rhombohedral AlCdSbTe (R3m) by ensemble Monte Carlo (on r²SCAN's valleys corrected by HSE06) -> relative decrease in electron velocity between the peak-velocity field and twice that field 22 %, maximum of the electron velocity–field curve 1.33 10⁷ cm/s, field strength at which the electron drift velocity rises to 90% of its maximum 6.4 kV/cm, electron drift mobility in the field direction from Monte Carlo simulation 2400 cm² V⁻¹ s⁻¹, field E$_{p}$ at the maximum of the electron velocity-field characteristic 8.7 kV/cm, average electron energy at 100 kV/cm 0.557 eV
tetragonal BaHfN$_{2}$ (P4/nmm) by ensemble Monte Carlo (on r²SCAN's valleys corrected by HSE06) -> relative decrease in electron velocity between the peak-velocity field and twice that field 31 %, maximum of the electron velocity–field curve 2.05 10⁷ cm/s, field strength at which the electron drift velocity rises to 90% of its maximum 220 kV/cm, electron drift mobility in the field direction from Monte Carlo simulation 170 cm² V⁻¹ s⁻¹, field E$_{p}$ at the maximum of the electron velocity-field characteristic 330 kV/cm, average electron energy at 100 kV/cm 0.058 eV
rhombohedral ordered ZnTe$_{0.25}$Se$_{0.75}$ (R3m) by ensemble Monte Carlo (on r²SCAN's valleys corrected by HSE06) -> relative decrease in electron velocity between the peak-velocity field and twice that field 29 %, maximum of the electron velocity–field curve 1.69 10⁷ cm/s, field strength at which the electron drift velocity rises to 90% of its maximum 20 kV/cm, electron drift mobility in the field direction from Monte Carlo simulation 950 cm² V⁻¹ s⁻¹, field E$_{p}$ at the maximum of the electron velocity-field characteristic 26 kV/cm, average electron energy at 100 kV/cm 1.161 eV
orthorhombic N$_{3}$TaZn$_{2}$ (Cmc2$_{1}$) by ensemble Monte Carlo (on r²SCAN's valleys corrected by HSE06) -> relative decrease in electron velocity between the peak-velocity field and twice that field 7 %, maximum of the electron velocity–field curve 1.27 10⁷ cm/s, field strength at which the electron drift velocity rises to 90% of its maximum 270 kV/cm, electron drift mobility in the field direction from Monte Carlo simulation 130 cm² V⁻¹ s⁻¹, average electron energy at 300 kV/cm 0.099 eV, average electron velocity over the first 50 nm at 300 kV/cm 1.17 10⁷ cm/s